Computed values

Calculations on Li2Ti3Pt2CuAl3 in Imm2 with B3LYP yield a computed bandgap of 1.14 eV.

With DFT (r2SCAN), we obtain for the (120) surface plane of CoNi4 in I4/m a surface formation energy of 2.52 J/m^2.

Calculations on Y2Pt3Al5 in Cmc2_1 with DFT (r2SCAN) yield a crystallographic density D_x of 8.27 g cm⁻³, a decomposition energy ΔE_d (compound minus competing phases) of 30 meV/atom, a cohesive energy of 5.41 eV/atom and a Fermi-level density of states of 0.42 per eV per atom.

Calculations on TaNb2Mo3 in P-3m1 (spin-orbit: if heavy) with the Boltzmann equation for a metal (on r2SCAN's electron-phonon coupling, with PBEsol's spin-orbit correction) yield a phonon-limited electrical resistivity at room temperature (r2SCAN, including any spin-orbit correction) of 5.34 micro-ohm cm, a minimum over directions of the phonon-limited resistivity ρ at room temperature (r2SCAN, with SOC correction if any) of 5.01 micro-ohm cm, a resistivity along the most resistive direction divided by that along the least resistive (r²SCAN, any spin-orbit correction included) of 1.10, an electronic mean free path ℓ at room temperature from r²SCAN, with any spin–orbit coupling correction included of 14.9 nm, an electron Drude lifetime τ_D at room temperature from r2SCAN, with spin–orbit correction if any of 16.4 fs and a 300 K nanowire resistivity for a square cross section 8 nm on a side of 12.2 micro-ohm cm.

With DFT (r2SCAN), we obtain for cubic Laves phase YCo2 in Fd-3m (without spin polarization) a crystallographic density D_x of 7.84 g cm⁻³, a cohesive energy of 4.44 eV/atom and a Fermi-level density of states of 0.962 per eV per atom.

Calculations on Re7Ir in P-6m2 with DFT (r2SCAN) yield a bulk elastic modulus of 394 GPa.

With optB86b-vdW, we obtain for BS in C2/m a crystallographic density D_x of 2.53 g cm⁻³ and a decomposition energy ΔE_d (compound minus competing phases) of -65 meV/atom.

With r2SCAN+rVV10, we obtain for RuAs4 in P2_1/c an average volume per atom of 18.7 Å^3/atom.